Calculated properties

Crystal & Case & Theory & Remark & Mean Br-Pd ICOHP (added Br bonded to 3 Pd, in an fcc hollow) [eV] & Mean Br-Pd bond order ICOBI (added Br bonded to 3 Pd, in an fcc hollow) \\
\hline
initially bare Pd(111), after adsorbing 1.3 Br per nm² & 0.79 nm² cell & r²SCAN+rVV10 & from a provisional projection; its electronic state is in doubt; r2SCAN+rVV10's magnetism here may be an artefact & -1.59 & 0.26 \\